Task: estimate the MS2 result for an ultrathin sheet of hafnium sulfide HfS2 (+3% in-plane biaxial strain) (remark: without LO-TO splitting).
Answer: highest-frequency Γ mode without LO–TO splitting 312 cm-1

Q: What does AM05 give for cuprite Cu2O ((001) biaxial strain, ε = -1.2%)?
A: The strain energy per atom is 0.292 meV per atom and the average in-plane normal stress (+ tensile, − compressive) is -0.303 GPa.

Task: estimate the MEAM (force field) result for 3C-SiC in F-43m (+1.5% shear strain between [001] and [110]).
Answer: strain energy per atom 0.986 meV per atom and shear stress τ 2.041 GPa

Q: What does DFT-PBE give for tetragonal strontium zirconium vanadium oxide Sr2ZrVO6 in P4/mmm, no. 123?
A: The lowest optical-branch frequency at the BZ center (negative for an imaginary mode) is -209.6 cm-1.

Q: What does DFT-PBE give for orthorhombic tantalum niobium nitride Ta4NbN5 in Amm2, no. 38 ((001) biaxial strain, ε∥ = -3%, ε⊥ = 0) (remark: doubtful)?
A: The density of electronic states g(E) within roughly 0.2 eV on either side of the Fermi level is 0.051 states/eV per atom.

Task: estimate the DFT-PBE result for GeSiO4 in Cmmm (+1.5% biaxial strain in the (001) plane, other dimensions held).
Answer: strain energy per atom 5.473 meV per atom and average in-plane normal stress (+ tensile, − compressive) 6.601 GPa

Q: What does DFT-PBE give for tetragonal Hf2GeSiO8 in I-4m2, no. 119?
A: The formation energy from the elements is -2.89 eV atom⁻¹.

Task: estimate the r²SCAN+rVV10 result for an ultrathin sheet of indium gallium selenide In5GaSe6 (remark: doubtful).
Answer: ionization energy 6.15 eV

Q: What does DFT (LDA) give for orthorhombic Ga2AlP2As in Imm2, no. 44 (remark: doubtful)?
A: The CBM effective mass is 0.35 m_0.

Task: estimate the DFT-PBEsol result for B2 MnNi.
Answer: density of electronic states g(E) within roughly 0.2 eV on either side of the Fermi level 0.769 states/eV per atom, mean carrier speed at the Fermi energy 3.511 10⁵ m/s, spin polarisation near the Fermi level -63.74 % and largest local magnetic moment (spin contribution) 3.419 μB

Q: What does CHGNet 0.3.0 (machine-learned potential) give for tetragonal YNaAsBr in P4/mmm, no. 123 ((001) biaxial strain, ε∥ = -3%, ε⊥ = 0)?
A: The strain energy per atom is 19.59 meV per atom and the average in-plane normal stress (+ tensile, − compressive) is -4.528 GPa.

Task: estimate the DFT-PBE result for rhombohedral LiSbTe2 in R-3m, no. 166 ((0001) biaxial strain, ε = -2%).
Answer: strain energy per atom 5.109 meV per atom and average in-plane normal stress (+ tensile, − compressive) -1.458 GPa